Calculated properties

- ZrS$_{2}$, two-dimensional structure: HSE06@PBE calculated smallest direct gap 2.861 eV
- Bi$_{3}$SbSeTe$_{5}$ (Cm), -1% biaxial strain in the (100) plane: HSE06@PBE calculated smallest direct gap 0.452 eV
- chalcopyrite CuAlS2 (I-42d), on the lattice of CuGaS2: PBE+D3(BJ) mean electron effective mass 0.21 m_e; vs expt.: unstrained CuAlS2 (I-42d): electron mass = 0.12 m_e (single crystal, exciton reflectivity analysis)
- Ba$_{2}$TiSnO$_{6}$ (P4/mmm), +3% biaxial strain in the (001) plane, other dimensions held: DFT-PBEsol calculated band gap 1.43 eV